Compound  Symmetry  System  Method  Average volume per atom [Å3/atom]
GeN8Si2Ti3  Cm  at 10 GPa  HSE  9.5
In3Al2As3Sb2  Imm2  -  PET-OMat-S (machine-learned potential)  29.7